Calculated properties

Task: estimate the r²SCAN result for the (001) surface of VAgAl [P4/nmm].
Answer: work function 4.53 eV

Q: What does r²SCAN give for the (111) surface of Rh3Pt [I4/mmm]?
A: The work function is 4.96 eV.

Task: estimate the r²SCAN result for the (010) surface of ThAuAl2 [Cmcm].
Answer: work function 4.04 eV

Task: estimate the r²SCAN result for the (10-10) surface of Nb3AlC2 [P63/mmc].
Answer: work function 3.94 eV

Task: estimate the r²SCAN result for the (110) surface of CuAu6In2 [P4_2/mnm].
Answer: work function 4.67 eV

Task: estimate the GGA-PBEsol result for the (21-32) surface of Ta5Si3N [P63/mcm].
Answer: work function 4.28 eV

Task: estimate the r²SCAN result for the (110) surface of Mg36MnIr17 [P4/mmm].
Answer: work function 4.16 eV

Q: What does r²SCAN give for the (221) surface of Fe3Co [P4/mmm]?
A: The work function is 4.23 eV.

Q: What does r²SCAN give for the (0001) surface of Pd6Al [R-3m]?
A: The work function is 4.84 eV.

Q: What does r2SCAN+rVV10 give for the (031) surface of TiMoTc [Cmcm]?
A: The work function is 3.77 eV.

Q: What does r2SCAN+rVV10 give for the (010) surface of PdTe4 [Pmna]?
A: The work function is 5.04 eV.

Task: estimate the r²SCAN result for the (110) surface of Nb4MoSn2Si [I4/mcm].
Answer: work function 4.68 eV

Q: What does r²SCAN give for the (001) surface of Ta2NbAu2 [I4/mmm]?
A: The work function is 4.80 eV.

Q: What does GGA-PBEsol give for the (201) surface of LaPd2Ga [Pnma]?
A: The work function is 3.60 eV.

Q: What does r²SCAN give for the (110) surface of Pd2Cu3 [P4/mmm]?
A: The work function is 4.93 eV.

Task: estimate the r²SCAN result for the (11-20) surface of Ti2Be3Zn [P63/mmc].
Answer: work function 4.68 eV

Task: estimate the r²SCAN result for the (130) surface of La3Ni2Si3 [Cmcm] (treated as non-magnetic).
Answer: work function 3.13 eV

Q: What does r²SCAN give for the (10-14) surface of ScZrN2 [R-3m]?
A: The work function is 2.05 eV.

Q: What does GGA-PBEsol give for the (103) surface of ordered RhIn0.5Ga0.5 [P4/mmm]?
A: The work function is 4.59 eV.

Q: What does r2SCAN+rVV10 give for the (130) surface of Hf4GeC2 [Cmcm]?
A: The work function is 3.98 eV.

Q: What does r²SCAN give for the (100) surface of Mg8Sn [I4/mmm]?
A: The work function is 3.76 eV.

Task: estimate the r²SCAN result for the (201) surface of ordered Zr0.8Ti0.2N [C2/m].
Answer: work function 2.76 eV

Task: estimate the r²SCAN result for the (112) surface of MgNiAl4 [Cmcm] (treated as non-magnetic).
Answer: work function 4.17 eV

Q: What does r²SCAN give for the (010) surface of PdIn3 [Cmcm]?
A: The work function is 4.29 eV.